[rev-vdW-DF2] stepped Ru(101̄5) with one Ru atom at a depth of 2.3 Å replaced by Cl (remark: metastable, as the impurity lies over 1 eV lower away from the site): height h of Cl above the top atoms of the bare surface = -2.83 Å, Cl off-centering distance = 0.57 Å, d_min(Cl–Ru) = 2.29 Å, net charge on chlorine (Bader partitioning) = -0.41 e, Δr_max (host atoms) = 0.15 Å
[RPBE//r2SCAN+rVV10] otherwise hydrogen-terminated Si(001) 2x1 surface with non-rebonded SB-type steps, reaction C2H2(g) → C2H2* (addition to dangling bonds; one C atom bonds to each site) at two neighbouring atoms of a step's edge (bare Si and bare Si), A = 4.73 nm² per surface cell (remark: not checked against measurements; one of the step's bonds has already formed): ΔE_ads before reaction (negative if bound) = -0.32 eV
[optB88-vdW//rev-vdW-DF2] the reaction CH3N(CH2)CHCHNCH3* → CH3N(CH)CHCHNCH3* + H* on Co/Si-terminated CoSi(100) (remark: the same calculation in rev-vdW-DF2 missed its lab check): barrier height from the adsorbed reactant to the transition state = 0.63 eV
[a mean-field microkinetic model on r2SCAN+rVV10//rev-vdW-DF2 (worse than guessing on published processes)] thermal ALD of Mo on Mo(110) using MoBr4 and H2O, doses: 10 Pa for 2 s then 100 Pa for 10 s, with 5 s purges (remark: this model missed its lab check; saturation is unsure, as dense layers rebuild the surface; no growth of Mo; that may be false, as this functional puts deposition too far uphill): net growth per cycle (GPC) of Mo at 400 °C = 0.00 atoms/nm²